Calculated properties

- NiPt3O6 [#65], (021) surface: the study of adsorption in HSE06 (starting from r2SCAN's structures) H2O adsorption energy (HSE06) -1.15 eV
- SrRh4As2 [#136], (201) surface: r²SCAN E_vac − E_F 3.86 eV
- PrYMg6 [R-3m], (01-18) surface: r²SCAN (remark: on (01−18), nearest to Y) activation barrier E_a for H2(ads) dissociation calculated with the r2SCAN functional 0.10 eV, transition-state (TS) energy for H2 splitting at the r2SCAN level -0.15 eV
- InSe [I4/mmm]: r²SCAN average volume per atom 25.0 Å3/atom
- HgGa2S2 [#166], (0001) surface: band alignment in G0W0 (on r2SCAN's bands) IP (G0W0) 6.46 eV, electron affinity from one-shot GW 4.07 eV
- titanium(IV) carbonate (Ti(CO3)2) [#205]: r²SCAN high-frequency dielectric constant ε_∞ (r2SCAN) 4.00
- LuGaO3 [#185]: PBE0 E_g^PBE0 5.34 eV
- ZnIn2GeN4 [#121], In-site Ni (Ni_{In}): the study of a defect (r2SCAN, against HSE06's band edges) defect formation energy (DFE) with E_F at the center of the band gap, under defect-favoring growth conditions 2.35 eV
- K2MoF5 [#62]: r2SCAN+U largest atomic magnetic moment 1.68 μ_B, net magnetization 0.00 T, magnetic energy difference ΔE = E_other − E_FM (lowest-energy other order) -20 meV per magnetic atom
- fluorite-type PtAl2 [Fm-3m]: r²SCAN magnetic moment 0.00 μB/atom
- Sr2BiV3O11 [P-1]: r²SCAN elastic shear modulus 30 GPa, Young's modulus (Y) 79 GPa
- NiAs-type BaO [P63/mmc]: r²SCAN elongation of the equilibrium crystal shape 1.01, Wulff shape flatness 1, relative area of the most exposed facet family in the Wulff construction 42 %, average surface energy of the equilibrium crystal shape 0.68 J/m^2, formation energy ΔE_f for a 5 nm crystallite -2.636 eV atom⁻¹, sphericity of the equilibrium crystal shape 0.96
- TmWC2 [Pnma]: r²SCAN average volume per atom 12.6 Å3/atom
- chalcopyrite CuAlS2 [I-42d]: HSE06 calculated energy band gap 3.15 eV; vs experiment: band gap 3.5 eV (chalcopyrite, direct)
- Tm3Mg2Al [#65], (110) surface: r²SCAN γ_surf 1.15 J/m^2
- chalcopyrite silver selenogallate [#122]: r2SCAN+rVV10 volumetric mass density 5.68 g/cc, energy relative to competing phases -29 meV atom⁻¹, atomization energy per atom 3.40 eV atom⁻¹; vs experiment: density 5.84 g/cm³ (chalcopyrite, X-ray), cohesive energy 3.651 eV per atom (mass spectrometry)